Computed values

[PET-MAD-S 1.6 (machine-learned potential)] Ge2W3Zr [#107] (remark: doubtful: it relaxed to a cell whose proportions differ from the given one's by over 8%): lowest optical phonon at the zone centre (negative if imaginary) = 71.05 cm⁻¹
[HSE06] AgBMgO3 [#2]: calculated smallest direct gap = 3.195 eV